Formula  Space group  Case  Theory  Remark  Result
2H-tungsten disulphide  -  Ge at the W position ($\mathrm{Ge_{W}}$)  G0W0@r2SCAN + r2SCAN+rVV10 relaxation energies  not converged with the cell's size; not checked against measurements  transition level above valence band (-1/-2) 0.99 eV
NaCl-type GaN with Sc substituting 25% of the cations  -  no applied stress, one SQS realization with cell contents Ga$_{36}$Sc$_{12}$N$_{48}$  r²SCAN  the same calculation in r2SCAN+rVV10 missed its lab check  energy relative to the wurtzite phase 512.4 meV per formula unit
NH$_{2}$/H-terminated Si(100)-(2×1) (one of each per dimer, all NH$_{2}$ on the same side of the dimer row)  -  reaction N-H* + SiH(NMe2)3 → N-SiH(NMe2)2* + HNMe2 (first ligand exchange), 1.18 nm² supercell  r2SCAN+rVV10  its k-points omit Γ, so the gap may be too wide  highest occupied level of the slab (before the step, relative to vacuum) -4.53 eV; lowest unoccupied level of the slab (before the step, relative to vacuum) -3.01 eV; highest occupied level of the slab (after the step, with any gaseous product gone, relative to vacuum) -4.37 eV
bimolecular gas-phase exchange BCl$_{3}$ + BH$_{3}$ → BHCl$_{2}$ + BH$_{2}$Cl  -  -  ωB97X-D3(BJ)  -  transition-state entropy at 298 K and 1 bar (relative to the separated reactants, singlet path, step 2 of 2) -131.5 J/(mol K); zero-point contribution to the transition-state enthalpy (relative to the separated reactants, singlet path, step 2 of 2) 12.1 kJ/mol
gaseous V(OH)4  -  -  ωB97M-V//PBE0-D3(BJ)  -  ground-state spin multiplicity 2
Al$_{3}$Zr$_{4}$  #191  stoichiometric composition  PBEsol + transition-state theory with r2SCAN vibrations  the same calculation in r2SCAN missed its lab check on diffusion in compounds; leaves out a mechanism that could be faster; a lower path may exist  Arrhenius activation energy at 300 °C of the net-transport (not tracer) diffusivity of whole formula units (along c) 5.07 eV; log10 of the net-transport (not tracer) diffusivity of whole formula units in cm²/s at 100 °C (along c) -66.2; log10 of the net-transport (not tracer) diffusivity of whole formula units in cm²/s at 300 °C (along c) -42.3; log10 of the net-transport (not tracer) diffusivity of whole formula units in cm²/s at 400 °C (along c) -35.7
reaction Al(CH2CHCH2)(N(CH3)2)2* → Al(CH2CHCH2)(N(CH3)2)* + N(CH3)2* on Al/Rh-terminated RhAl(110)  -  -  RPBE//rev-vdW-DF2  -  activation barrier from the adsorbed reactant 0.74 eV; energy of the transition state relative to the gas-phase reactant -0.33 eV
the reaction cyclo[CH(SiI3)CHCHCHCH]* → (Cp)* + SiI3* on Ni-terminated δ-Ni2Si(100) (axes b < a < c)  -  -  r2SCAN+rVV10//rev-vdW-DF2  the same calculation in rev-vdW-DF2 missed its lab check  activation barrier from the adsorbed reactant 0.74 eV; energy of the transition state relative to the gas-phase reactant -2.23 eV
gas-phase reaction TaCl4(OCH2CF3) → TaCl4 + OCH2CF3  -  -  a collision-limit estimate on CCSD(T)//PBE0-D3(BJ)  not checked against measurements  log10 of an upper bound on the high-pressure rate constant in s⁻¹ (200 °C) -24.1; log10 of an upper bound on the high-pressure rate constant in s⁻¹ (300 °C) -16.4; log10 of an upper bound on the high-pressure rate constant in s⁻¹ (400 °C) -11.0
*CH$_{3}$OH + *F → *CH$_{3}$O + *HF on Ir(211)  -  -  rev-vdW-DF2  this method missed its lab check; the saddle is mainly another motion than the bond's breaking  activation barrier from the separately adsorbed reactants 0.23 eV
the gas-phase dissociation InMe(OH) → InMe + OH  -  -  PBE0-D3(BJ)//ωB97X-D3(BJ)  not checked against measurements  bond dissociation energy at 0 K 2.42 eV
amorphous In-Ga-Zn oxide (In:Ga:Zn = 5:1:6)  -  Zn atom (bonded to 4 O; 3.82 Å from the defect) at interstitial H (charge -1; as H on metal; nearest metals Zn at 1.6 Å, In at 2.0 Å, Zn at 3.0 Å, Ga at 3.1 Å and Zn at 3.2 Å)  r²SCAN  not checked against measurements; a learned potential made the glass; usually not the lowest form at this charge; without the cell's charged background, about 0.2 eV higher per unit of positive charge; with the core hole its sign may differ  initial-state Zn 1s binding-energy shift (relative to its element's mean in the defect-free film) -0.11 eV; initial-state Zn 1s binding-energy shift (relative to the same atom without the defect) 0.04 eV